{"formula": "amorphous Si3N4 film surface with NH2 and NH site densities of 4.3 and 4.3 nm⁻², respectively", "case": "reaction N-H* + MoO2Cl2 → N-MoO2Cl* + HCl at a full inhibitor layer of acetylacetone (enol) (bound by Hacac + NH2* → C5H7O2* + NH3; 3.4 per nm²), less one molecule per cell,, slab cell with a surface area of 1.16 nm²", "xc": "r2SCAN+rVV10", "remark": "one patch of a glass that a learned potential made; the slab has a lower form", "reacting Mo-N distance at the transition state [Å]": 2.08, "reacting N-H distance at the transition state [Å]": 1.38, "reacting Mo-Cl distance at the transition state [Å]": 3.74, "reacting H-Cl distance at the transition state [Å]": 1.49}
{"formula": "freestanding HfO2 membrane with (100) faces and 6 cation layers, derived from the centrosymmetric Pbcn polymorph", "case": "orientation given for a 4.9 × 5.7 × 5.2 Å bulk cell, each surface carrying 1 adsorbed H2O per 30 Å²", "xc": "r2SCAN+rVV10", "remark": "the same calculation in HSE06 missed its lab check; sensitive to the arrangement of H; the k-mesh can miss a band edge", "IE from the bulk valence band edge (two-face mean) [eV]": 7.53}
{"formula": "amorphous InGaZnO4 cooled from the melt at 270 K/ps", "case": "Ga atom (neighbours O at 1.87, 1.87 and 1.87 Å; H at 1.53 Å; nearest metal Zn at 3.02 Å; 1.53 Å from the defect) at an O vacancy holding one H (charge +1; as H on metal; the missing O was bonded to 1 In and 3 Zn; nearest metals Zn at 1.9 Å, Zn at 2.3 Å, In at 2.6 Å, Zn at 2.9 Å and Ga at 3.2 Å)", "xc": "r2SCAN ΔSCF", "remark": "not checked against measurements; a learned potential made the glass; includes a lasting rearrangement of the glass; without the cell's charged background, about 0.2 eV higher per unit of positive charge", "Ga 2p XPS binding energy shift vs. the mean over Ga atoms in the defect-free film [eV]": -0.74}
{"formula": "Mn_4 cluster on α-cristobalite SiO2(101) with 4.9 single silanols per nm²", "case": "lowest-energy geometry found, no chemical reaction with the support", "xc": "rev-vdW-DF2", "remark": "the same calculation in r2SCAN+rVV10 missed its lab check; rests on an intact structure that is metastable against reacting with the surface; its magnetic state differs between methods", "energy released per atom when isolated adatoms aggregate into the cluster (positive if exothermic) [eV]": 0.91, "adatom detachment energy (one atom, final state an isolated adatom) [eV]": 2.02, "per-atom atomisation energy of the adsorbed cluster into gas-phase atoms, leaving the clean slab [eV]": 1.29, "energy cost of dividing into two surface-bound clusters with 2 and 2 atoms [eV]": 2.55}